Calculated properties

| compound | space group | system | method | result |
|---|---|---|---|---|
| WS2 on HfS2 | - | - | r2SCAN+rVV10 | binding energy 15.8 meV/Å²; spacing 3.38 Å; interface dipole -0.0279 eV |
| BeGa4GeP8SnZn | P-421m, No. 113 | (110) facet | DFT (r2SCAN) | surface energy 0.94 J/m² |
| Fm-3m NaCl(100) on P4/mmm K2PdCl4(111) | - | - | r2SCAN+rVV10 with HSE06 band edges | valence offset (film less substrate) -0.528 eV; conduction offset (film less substrate) 3.11 eV |
| Ge2O7Si2 | P21, No. 4 | - | DFT (r2SCAN) | bulk modulus 15 GPa |